{"compound": "amorphous In-Zn-O with In:Zn = 1:2", "system": "O atom (neighbours Zn at 1.86 Å (which has 3 O), Zn at 1.90 Å (4 O), Zn at 1.94 Å (4 O); 3.28 Å from the defect) at an O vacancy (charge 0; the missing O was bonded to 1 In and 3 Zn; nearest metals In at 1.3 Å, Zn at 1.7 Å, Zn at 2.4 Å, Zn at 2.6 Å and Zn at 3.5 Å), 1 eV broadening, energy scale calibrated to ZnO's measured peak", "method": "r2SCAN with a full core hole", "remark": "not checked against measurements; a learned potential made the glass", "peak cross-section of the O K-edge absorption (1st of 3 peaks) [Mb]": 1.04, "peak cross-section of the O K-edge absorption (2nd of 3 peaks) [Mb]": 0.43, "peak cross-section of the O K-edge absorption (3rd of 3 peaks) [Mb]": 0.39}
{"compound": "the reaction Ti(CH3)Cp2* → TiCp2* + CH3* on Si/Ti-terminated Ti5Si3(0001)", "method": "rev-vdW-DF2", "remark": "the program warned about an electronic state", "Ti-C distance in the transition state (breaking bond) [Å]": 3.20, "magnitude of the transition state's imaginary frequency (rigid slab) [cm-1]": 141, "net Bader charge on the adsorbate in the transition state [e]": -1.60, "zero-point correction to the forward barrier [eV]": -0.04}
{"compound": "amorphous In-Ga-O with In:Ga = 3:1", "system": "O atom (bonded to 3 In and 1 Ga at 1.89 to 2.37 Å), defect-free, quenched sample 7", "method": "r2SCAN with semicore states", "remark": "such values missed their lab check; a learned potential made the glass", "quadrupole coupling C_Q of ¹⁷O [MHz]": 4.07}
{"compound": "CH3CHCH2 adsorbed on Al-terminated NiAl(100)", "method": "detailed balance with unit sticking on rev-vdW-DF2", "remark": "this method missed its lab check on binding energies", "log10 of the desorption rate constant in s⁻¹ (200 °C)": -0.3, "log10 of the desorption rate constant in s⁻¹ (300 °C)": 2.8, "log10 of the desorption rate constant in s⁻¹ (400 °C)": 4.9}
{"compound": "reaction Rh(EtCp)* + H* → Rh* + EtCpH* on Rh(100)", "system": "EtCpH: 1-ethylcyclopentadiene", "method": "r2SCAN+rVV10//rev-vdW-DF2", "remark": "the same calculation in rev-vdW-DF2 missed its lab check; the path may rise further; only an estimate, as no saddle converged", "activation barrier from the separately adsorbed reactants [eV]": 1.96}
{"compound": "bare m-ZrO2(-111) surface", "system": "Cl atom (bonded to 2 Zr of the surface) of reacted SiH3Cl (split into SiH3 (on O) and Cl (on Zr)), coverage 0.75 per nm²", "method": "HSE06 ΔSCF on r2SCAN+rVV10 geometries", "remark": "its lab check passed, but had no case like this; other products may be lower", "core-level Cl 2p3/2 binding energy (from the vacuum level of the adsorbate-free surface, calibrated to one measured line) [eV]": 203.25}
{"compound": "W(110) slab, initially bare, with N surface coverage of 7.1 atoms per square nanometre", "system": "removal of one surface atom as W(g), 0.85 nm² cell", "method": "r2SCAN+rVV10", "remark": "not checked against measurements; an upper bound", "removal energy (at the easiest site found, with any ligands taken from the surface) [eV]": 8.32}
{"compound": "H-Ge(110) surface with each top Ge atom singly terminated", "system": "etch step (*Ge)(*GeH)2GeH + N2O(g) → (*Ge)(*GeH)GeH-O-*GeH + N2(g) (N2O inserting O into the Ge-Ge chain bond), 1.36 nm² cell", "method": "r2SCAN+rVV10", "remark": "its k-points omit Γ, so the gap may be too wide", "calculated gap of the thin slab with its surface states (before the step) [eV]": 2.13, "calculated gap of the thin slab with its surface states (after the step, with any gaseous product gone) [eV]": 2.10}